Simulation summary

formula & symmetry & system & theory & remark & result \\
\hline
Pt-Au compound Pt$_{2}$Au$_{3}$ & R-3m & +2% (0001) biaxial strain & MACE-MPA-0 (machine-learned potential) & - & wavenumber of the lowest-lying optical phonon at the Brillouin zone centre (negative if imaginary) 35.08 1/cm \\
B$_{2}$NP & Pmn2$_{1}$ & applied [100]–[010] shear of +5.4% & PBEsol on HSE06 bands + SOC & - & directionally averaged electron mobility at 300 K 131.2 cm² V⁻¹ s⁻¹; 300 K hole mobility μ$_{p}$, avg. over crystal directions 545.4 cm² V⁻¹ s⁻¹ \\
CaZn$_{2}$P (calcium zinc phosphide) & Cm & - & r2SCAN & doubtful & V/N 20.2 Å3/atom \\
Ag5In & P-62m & - & PBEsol & - & C33 179.7 GPa; C44 25.75 GPa; Poisson's ratio (Voigt–Reuss–Hill average) 0.375; longitudinal sound velocity v$_{l}$ (polycrystalline) 3.795 km s⁻¹; polycrystalline transverse sound velocity 1.698 km s⁻¹; Debye temperature derived from elastic moduli 220.4 K \\